With DFT (r2SCAN), we obtain for Pd2RhAs6 (Pbca) a volume of 18.0 Å³/atom.
With DFT (r2SCAN), we obtain for the TaSc4C4(31-2) surface (C2/m) a specific surface energy of 1.37 J/m².
Calculations on B4As3S4 (P-3) with r2SCAN+rVV10 yield a net spin moment of 0.00 μ_B/atom.
Calculations on Mo3ReSi8 (Pmn21) with DFT (r2SCAN) yield a computed bandgap energy of 0.00 eV.
Calculations on Mn7Y8TlO24 (P-1) with r2SCAN+U yield a compression modulus of 167 GPa.
With hybrid DFT (HSE06), we obtain for HfY2Ca2Si3O13 (P-1) a computed bandgap energy of 5.71 eV.
Calculations on the iron trigallide(212) surface (P42/mnm) (spin-paired calculation) with DFT (r2SCAN) (remark: may be polar) yield a specific surface energy of 1.52 J/m².
With DFT (r2SCAN), we obtain for LiRh3O6 (P2/m) a density of 6.06 g cm⁻³, an E_hull (compound itself excluded from the hull) of 115 meV/atom, a crystal binding energy relative to isolated atoms of 4.53 eV atom⁻¹ and a Fermi-level density of states of 0.59 per eV per atom.
Calculations on InPt4 (P4/mmm) with DFT (r2SCAN) yield a computed bandgap energy of 0.00 eV.
Calculations on the WScCsO3F4(001) surface (P1) with r2SCAN+rVV10 yield a specific surface energy of 0.25 J/m².
With DFT (r2SCAN), we obtain for ZrTi2O6 (Cmc21) a volume of 12.5 Å³/atom.
With scattering in proportion to the density of states in r2SCAN with spin-orbit coupling, we obtain for ordered As2Se1.5S1.5 (Cm) (temperature: 300, doping: 20) a thermopower at room temperature for electron doping of 10²⁰ cm⁻³ in the DOS scattering model of -48 uV/K and a p-type Seebeck coefficient S (10²⁰ cm⁻³, 300 K, DOS-proportional scattering) of 69 uV/K.
With derived from a search for surface states (r2SCAN), we obtain for Be4ZrN4 (C2/c) a bulk bandgap retention at the surface with a semilocal functional of 100 %.
With DFT (r2SCAN), we obtain for Au3Pt13Zr4 (Pmm2) a density of 17.66 g cm⁻³, an E_hull (compound itself excluded from the hull) of 19 meV/atom, a crystal binding energy relative to isolated atoms of 6.20 eV atom⁻¹ and a Fermi-level density of states of 0.19 per eV per atom.
With DFT (r2SCAN), we obtain for AuBa2As (Fm-3m) a density of 7.14 g cm⁻³ and a crystal binding energy relative to isolated atoms of 3.73 eV atom⁻¹.
Calculations on Hf2N2Te (C2/c) with DFT (r2SCAN) yield a volume of 18.8 Å³/atom.
With DFT (r2SCAN), we obtain for H_{i} in Al2Fe8Si (C2/m) a binding energy of a single interstitial H atom of -0.29 eV, an excess volume of the cell with one added H atom over the pristine cell of 2.1 Å3, a change in the cell's net magnetic moment due to a single hydrogen interstitial of -0.26 μ_B and a net magnetic moment reduction caused by one added H atom of 0.26 μ_B.
Calculations on Sc15K7S18 (P31m) with r2SCAN+rVV10 (remark: the magnetic order is undecided) yield a net spin moment of 0.01 μ_B/atom.
Calculations on the iron thiochromite(100) surface (C2/m) with DFT (r2SCAN) yield a specific surface energy of 0.68 J/m².
With DFT (r2SCAN), we obtain for Co5Fe2Si (Pbam) a maximum local moment m_max of 2.97 μ_B, a magnetization of 1.75 T, a magnitude of the spin polarization at the Fermi level of 36 % and a magnetic energy difference ΔE = E_other − EFM (lowest-energy other order) of 115 meV per magnetic atom.
Calculations on the (112) surface of GdCo2AsN (Cmcm) with DFT (r2SCAN) (remark: on the first side of (112), with the saddle 0.02 eV below the gas) yield a DFT-r2SCAN reaction barrier for NH3 dissociation starting from the free molecule and clean surface of 0.00 eV.
With DFT (r2SCAN), we obtain for TaTbC2 (R-3m) (remark: 4f moments left out) a net spin moment of 0.00 μ_B/atom.
Calculations on Hg4SiTe6 (P213) with r2SCAN+rVV10 yield a density of 7.27 g cm⁻³, an E_hull (compound itself excluded from the hull) of 77 meV/atom and a crystal binding energy relative to isolated atoms of 2.15 eV atom⁻¹.
With DFT (r2SCAN), we obtain for CrVB3 (Cmcm) a net spin moment of 0.00 μ_B/atom.